When an additional O atom in a-Ta$_{50}$Si$_{20}$N$_{30}$ (single cell, highest saddle point on the lowest-barrier percolation path, Ta neighbors at 2.02, 2.17 and 2.27 Å, no ZPE correction) is calculated with DFT (r2SCAN) (remark: not checked against measurements; a site's energy may be too low, if the glass itself settled; a most stable site has a host atom moved to another place, and a lower one may have been missed; for H in metallic glasses such barriers are mostly above the measured ones; a learned potential made the glass), the diffusivity activation energy (E$_a$) is 2.10 eV.